Simulation summary

[transition-state theory on rev-vdW-DF2//r²SCAN+rVV10] amorphous SiO2 with 4.1 OH per nm², etch step (*O)3Si(OH) + HF(g) → (*O)2SiF(OH) + *OH (HF breaking the Si-O back bond), at a site where one Si atom starts bonded to O at 1.60, O at 1.63, O at 1.64, O at 1.64 Å, 1.45 nm² cell (remark: r2SCAN+rVV10 missed its lab check on barriers; a higher saddle may lie on the way; one patch of a glass that a learned potential made; one site of one small amorphous model; the surface is metastable, as it has a lower form): log10 of the reaction rate per free site (s⁻¹) from the gas at 1 Torr and 25 °C = -9.3, log10 of the reaction rate per free site (s⁻¹) from the gas at 1 Torr and 250 °C = -4.3, log10 of the reaction rate per free site (s⁻¹) from the gas at 1 Torr and 600 °C = -1.6, common logarithm of the elementary-step rate constant in s⁻¹ at 25 °C, referenced to the adsorbed state = -7.9, common logarithm of the elementary-step rate constant in s⁻¹ at 250 °C, referenced to the adsorbed state = 0.7, common logarithm of the elementary-step rate constant in s⁻¹ at 600 °C, referenced to the adsorbed state = 5.3
[r²SCAN with semicore states] a-InGaZnO4 model prepared by cooling at 270 K/ps, O atom (bonded to 2 In and 2 Zn at 1.93 to 2.13 Å), melt-quench model no. 7, without defects (remark: such values missed their lab check; a learned potential made the glass): ¹⁷O quadrupolar coupling constant C_Q = 3.21 MHz
[harmonic transition-state theory on RPBE//rev-vdW-DF2] the reaction RuO4* → RuO3* + O* on Ru(0001) precovered with 9.8 O per nm², 1.02 nm² cell (remark: the saddle has no imaginary mode on a rigid slab; the layer rearranges into a higher form than its reference, and a lower one may exist): log10(k_f/s⁻¹) at 200 °C = 8.7, log10(k_f/s⁻¹) at 300 °C = 9.4, log10(k_f/s⁻¹) at 400 °C = 9.8, log10(k_rev/s⁻¹) at 300 °C, per site at unit coverages = 2.7, log₁₀ of the reaction probability per gas-surface collision at 300 °C, without blocking by the layer = -3.1